Calculated properties

Q: What does r²SCAN+rVV10 and r²SCAN give for the strontium magnesium phosphide Sr2MgP2 [Cmc21] (remark: signs depend on the cell's orientation)?
A: The piezoelectric strain coefficient (d15) is -0.3 pC/N, the piezoelectric strain coefficient (d24) is -11.5 pC/N, the piezoelectric strain coefficient (d31) is 0.5 pC/N, the piezoelectric strain coefficient (d32) is -8.7 pC/N and the piezoelectric strain coefficient (d33) is 9.8 pC/N.